zinc-blende InP (F-43m) (-1% biaxial strain in the (001) plane) was studied in PET-OMAD-S+D3(BJ) (machine-learned potential), where its energy relative to the unstrained cell equals 1.410 meV/atom and its mean in-plane stress, positive in tension equals -0.903 GPa. rock-salt ScN (Fm-3m) (+3.6% biaxial strain in the (001) plane, other dimensions held) was studied in WC, where its energy relative to the unstrained cell equals 42.10 meV/atom and its mean in-plane stress, positive in tension equals 15.10 GPa. Within MACE-MPA-0 (machine-learned potential), GeSi₃ (Cm) (uniaxial [100] strain of +1.5%) is found to have an energy relative to the unstrained cell of 1.782 meV/atom and a uniaxial stress, positive in tension of 1.811 GPa. Within PET-OMat-S (machine-learned potential), LiDyPd4 (F-43m) (-2.25% biaxial strain in the (001) plane, other dimensions held) is found to have an energy relative to the unstrained cell of 13.78 meV/atom and a mean in-plane stress, positive in tension of -5.853 GPa. CsCu₂Br₃ (Cmcm) (uniaxial [010] strain of +1%) was studied in PET-OMAD-S (machine-learned potential), where its energy relative to the unstrained cell equals 0.071 meV/atom and its uniaxial stress, positive in tension equals 0.080 GPa. Within PBEsol, ScGaAl₂N₄ (P3m1) (biaxially strained by -0.75% in the (0001) plane) is found to have an energy relative to the unstrained cell of 1.525 meV/atom and a mean in-plane stress, positive in tension of -2.705 GPa. Within MACE-MPA-0 (machine-learned potential), AlSb (+1% strain along [111], no Poisson relaxation) is found to have an energy relative to the unstrained cell of 0.887 meV/atom and a uniaxial stress, positive in tension of 0.944 GPa. ScGaMgO₄ (R3m) (biaxially strained by +1.5% in the (101̄0) plane) was studied in PET-MAD-S 1.6 (machine-learned potential), where its energy relative to the unstrained cell equals 3.987 meV/atom and its mean in-plane stress, positive in tension equals 3.754 GPa. Within MACE-MPA-0 (machine-learned potential), TaMnB4 (R3m) (-2% biaxial strain in the (0001) plane) is found to have an energy relative to the unstrained cell of 13.04 meV/atom and a mean in-plane stress, positive in tension of -12.28 GPa. Within PBE, LaYAl2O6 (R32) (-0.5% uniaxial strain along [0001]) is found to have an energy relative to the unstrained cell of 0.300 meV/atom and a uniaxial stress, positive in tension of -1.651 GPa. Within PBEsol, HfZr2TaO8 (P-4m2) (-1% biaxial strain in the (100) plane) is found to have an energy relative to the unstrained cell of 2.533 meV/atom and a mean in-plane stress, positive in tension of -3.384 GPa. Within Vashishta (force field), 2H-SiC (biaxially strained by -1.5% in the (0001) plane) is found to have an energy relative to the unstrained cell of 6.775 meV/atom and a mean in-plane stress, positive in tension of -7.300 GPa. Within PET-OMat-S (machine-learned potential), Tl6SiGeF14 (Cmmm) (-1.2% biaxial strain in the (100) plane) is found to have an energy relative to the unstrained cell of 0.828 meV/atom and a mean in-plane stress, positive in tension of -0.620 GPa. Within EAM (force field), hcp Pt (P63/mmc) (+3% biaxial strain in the (0001) plane) is found to have an energy relative to the unstrained cell of 20.39 meV/atom and a mean in-plane stress, positive in tension of 7.147 GPa. BeZnSe₂ (P3m1) (+4.5% shear deformation between [0001] and [112̄0]) was studied in PW91, where its energy relative to the unstrained cell equals 3.959 meV/atom and its shear stress equals 1.376 GPa. Within PBE, Ga₂AlP₃ (I4̄m2) (biaxially strained by +0.75% in the (001) plane) is found to have an energy relative to the unstrained cell of 0.927 meV/atom and a mean in-plane stress, positive in tension of 0.961 GPa. Within PET-OMAD-S (machine-learned potential), CuPt-ordered Ga₂PAs (+2% strain along [112̄0], no Poisson relaxation) is found to have an energy relative to the unstrained cell of 3.324 meV/atom and a uniaxial stress, positive in tension of 2.485 GPa. Within LDA, ScGaAl₂O₆ (R3) ((101̄0) biaxial strain, ε_∥ = +3.6%, ε_⊥ = 0) is found to have an energy relative to the unstrained cell of 35.02 meV/atom and a mean in-plane stress, positive in tension of 15.80 GPa. NaLiNb₂O₆ (R3) ((0001) biaxial strain, ε_∥ = +1.6%, ε_⊥ = 0) was studied in PET-OMAD-S+D3(BJ) (machine-learned potential), where its energy relative to the unstrained cell equals 5.806 meV/atom and its mean in-plane stress, positive in tension equals 4.883 GPa. KLaTi₂O₆ (Amm2) (uniaxial [001] strain of -1%) was studied in MACE-MPA-0+D3(BJ) (machine-learned potential) (remark: doubtful), where its energy relative to the unstrained cell equals 1.011 meV/atom and its uniaxial stress, positive in tension equals -2.713 GPa. Ti₆AlSiC₄ (P6̄m2) (biaxially strained by +2% in the (0001) plane) was studied in PBEsol, where its energy relative to the unstrained cell equals 11.87 meV/atom and its mean in-plane stress, positive in tension equals 7.763 GPa. Tl2SnCl6 (Fm-3m) (-1.2% biaxial strain in the (001) plane) was studied in r2SCAN, where its energy relative to the unstrained cell equals 0.700 meV/atom and its mean in-plane stress, positive in tension equals -0.346 GPa. Within EAM (force field), MoCo2 (Fd-3m) (-1.2% biaxial strain in the (001) plane) is found to have an energy relative to the unstrained cell of 2.769 meV/atom and a mean in-plane stress, positive in tension of -2.874 GPa. GaAlAsSb (R3m) (biaxially strained by -2% in the (0001) plane) was studied in PET-MAD-S 1.6+D3(BJ) (machine-learned potential), where its energy relative to the unstrained cell equals 8.930 meV/atom and its mean in-plane stress, positive in tension equals -2.888 GPa.